First-principles data

crystal; space group; case; functional; result
NbTi5; Amm2; -; r2SCAN+D3(BJ)-ATM; density of states within about 0.2 eV of the Fermi level 1.188 states/eV per atom
Al2Au2Y; I4/mmm; neutral O at an interstitial site (O(i)), 25-atom cell; HSE06; density of states within about 0.4 eV of the Fermi level 0.371 states/eV per atom
AuCa6Pt5; Immm; neutral vacant Ca site (Va(Ca)) (next to 2 Au, 6 Ca and 6 Pt), 24-atom cell; r2SCAN; density of states within about 0.4 eV of the Fermi level 0.283 states/eV per atom
Ca2MgPt2; -; (100)-oriented slab, about 9 Å thick, with Sr for the outermost Ca; PBEsol; "mean distance to the nearest neighbour 2.710 Å; height between the outermost atoms 7.031 Å; distance from a replaced site to the nearest atom of the rest of the film 2.909 Å"